DFT results

Compound	System	Functional	Remark	Infrared intensity (per cell, field normal to the surface) [km/mol]
α-cristobalite SiO2(101) slab bearing 4.9 single silanols (≡Si-OH) per square nanometer of surface	band of the antisymmetric deformation of CH3 bonded to C (2 modes per cell) at the reacting site after the step O-MoCl4* + AlEt3 → O-MoEtCl3* + AlEt2Cl (earlier: MoCl5 binds at O-H and loses Cl as HCl), 1.6 nm² supercell	rev-vdW-DF2	not checked against measurements; the product may have lower forms	0.3